First-principles data

At the PBEsol on rescaled r2SCAN geometries level, interstitial Ar (Ar_i) diffusion in orthorhombic titanium disilicide in Cmcm (on the way Ar takes a site of Si and pushes that atom out) (remark: not checked against measurements; the lowest interstitial has a host atom off its site, which may take a high barrier to reach; the small cell strains the interstitial, raising its energy; the small cell strains the saddle, raising its energy; one hop wasn't confirmed by a DFT saddle, so a barrier may be higher; a lower path may have been missed; reaching this path from the most stable site may cost more) shows a migration barrier for diffusion in three dimensions (without zero-point energy) of 1.67 eV and a migration barrier for diffusion in three dimensions (with zero-point energy from r2SCAN) of 1.67 eV. According to r2SCAN, interstitial Br (Br_i) diffusion in cubic hafnium nitride in Fm-3m (at rest Br takes a site of N and pushes that atom out) (remark: not checked against measurements; the small cell strains the interstitial, raising its energy; the small cell strains the saddle, raising its energy) has a migration barrier for diffusion in three dimensions (without zero-point energy) of 2.74 eV and a migration barrier for diffusion in three dimensions (with zero-point energy) of 2.73 eV. At the RPBE on rescaled r2SCAN geometries level, interstitial P (P_i) diffusion in cubic palladium in Fm-3m (remark: not checked against measurements; run without spin, though r2SCAN would give the crystal moments) shows a migration barrier for diffusion in three dimensions (without zero-point energy) of 1.27 eV and a migration barrier for diffusion in three dimensions (with zero-point energy from r2SCAN) of 1.24 eV. At the r2SCAN+rVV10 on rescaled r2SCAN geometries level, interstitial B (B_i) diffusion in hexagonal tungsten carbide in P-6m2 (on the way B takes a site of C and pushes that atom out) (remark: not checked against measurements; a lower path may have been missed) shows a migration barrier for diffusion in three dimensions (without zero-point energy) of 5.50 eV and a migration barrier for diffusion in three dimensions (with zero-point energy from r2SCAN) of 5.48 eV. According to r2SCAN, interstitial P (P_i) diffusion in cubic tantalum in Im-3m (remark: not checked against measurements) has a migration barrier for diffusion in three dimensions (without zero-point energy) of 0.96 eV and a migration barrier for diffusion in three dimensions (with zero-point energy) of 0.93 eV. According to r2SCAN, interstitial B (B_i) diffusion in trigonal tantalum hemicarbide in P-3m1 (remark: not checked against measurements; a lower path may have been missed) has a migration barrier for diffusion in three dimensions (without zero-point energy) of 3.79 eV and a migration barrier for diffusion in three dimensions (with zero-point energy) of 3.78 eV. According to r2SCAN+rVV10 on rescaled r2SCAN geometries, interstitial He (He_i) diffusion in tetragonal iridium oxide in P4_2/mnm (remark: not checked against measurements) has a migration barrier for diffusion in three dimensions (without zero-point energy) of 1.64 eV and a migration barrier for diffusion in three dimensions (with zero-point energy from r2SCAN) of 1.67 eV. According to RPBE on rescaled r2SCAN geometries, C migration by the interstitial mechanism in WN in Pm-3m (on the way C takes a site of N and pushes that atom out) (remark: not checked against measurements; a lower path may have been missed; reaching this path from the most stable site may cost more) has a migration barrier for diffusion in three dimensions (without zero-point energy) of 5.23 eV and a migration barrier for diffusion in three dimensions (with zero-point energy from r2SCAN) of 5.22 eV.